Compound; Space group; Case; Method; Remark; Effective formation energy at low temperature (stoichiometric crystal) [eV]
scandium monosilicide (ScSi); Cmcm, No. 63; native Si interstitial; r2SCAN + dilute-defect thermodynamics; not checked against measurements; 3.36